Computed values

We ran DFT-LDA on a (001) film of Co6FeNi2 (approximately 10 Å thick, indexed in the ordered unit cell, with Mn on the outermost Co sites) and found that its WF is 4.39 eV.
We ran mBEEF on AsIn2Sb (100) [P4/nmm] (11.3 Å slab) (remark: doubtful) and found that its WF is 4.46 eV.
When RhRu4Sc5 (110) [P4/mmm] (6.7 Å slab) is calculated with HSE06 hybrid DFT, the WF is 4.20 eV.
We ran MS1 on AuNbPt (001) [Cmcm] (9.2 Å slab) and found that its WF is 4.85 eV.
When AgTe2Zn (110) [I-42d] (8.8 Å slab) is calculated with vdW-DF2, the WF is 5.61 eV.
We ran r2SCAN meta-GGA on AuZr3 (110) [P4/mmm] (4.5 Å slab) and found that its WF is 3.95 eV.
We ran HSE06 hybrid DFT on Au8Ga3Sn2 (100) [C2/m] (13.4 Å slab) and found that its WF is 4.42 eV.
We ran HSE06 hybrid DFT on Au3Ni4 (100) [I4/mmm] (6.9 Å slab) (remark: doubtful) and found that its WF is 4.59 eV.
We ran DFT (PBEsol) on Pu (010) [Fddd] (6.9 Å slab) and found that its WF is 3.27 eV.
We ran HSE06 hybrid DFT on Ca2Cu4Ga2La (001) [C2/m] (16.1 Å slab) and found that its WF is 2.67 eV.
When a (110) film of Co2Ni2Pt (approximately 7 Å thick, indexed in the ordered unit cell, with Mn on the outermost Pt sites) is calculated with r2SCAN meta-GGA, the WF is 4.40 eV.
We ran optB88-vdW on a (110) film of AuCa2Pd (approximately 10 Å thick) and found that its WF is 2.92 eV.
When the (110) surface of RhPtCu4 [P4/mmm] (5.7 Å film) is calculated with DFT (PBEsol), the WF is 5.13 eV.
When a (100) film of CuIr (approximately 11 Å thick, {111} in cubic notation, with silver replacing the outermost copper) is calculated with HSE06 hybrid DFT, the WF is 5.15 eV.
We ran r2SCAN meta-GGA on a (100) film of BaAg3In (about 8 Å thick, with Cu for the outermost Ag) and found that its WF is 3.29 eV.
We ran r2SCAN meta-GGA on CuNi (100) [Pnma] (3.5 Å slab) (remark: doubtful) and found that its WF is 4.82 eV.
When AlAu5Mg4 (101) [P4/mmm] (12.7 Å slab) is calculated with DFT-LDA, the WF is 3.69 eV.
We ran HSE06 hybrid DFT on MoV (101) [P4/nmm] (10.9 Å slab) and found that its WF is 4.18 eV.
We ran DFT (PBEsol) on Bi2NTi6 (0001) [P-3m1] (9.6 Å slab) and found that its WF is 4.00 eV.
When CuGaSn (11-20) [R-3m] (10.7 Å slab) is calculated with HISS, the WF is 4.46 eV.
We ran vdW-DF-C09 on IrLaOSb (100) [P4/nmm] (12.6 Å slab) and found that its WF is 3.31 eV.
We ran r2SCAN meta-GGA on Cu2IrMg4 (0001) [R-3m] (14.1 Å slab) and found that its WF is 3.39 eV.
We ran sX-LDA on AuCu3-type Tl3Y (111) [Pm-3m] (10.8 Å slab) and found that its WF is 3.99 eV.
When a (0001) film of Mg2Pd4Sc3 (ca. 9 Å thick, in the ordered crystal's own setting) is calculated with SOGGA, the WF is 2.75 eV.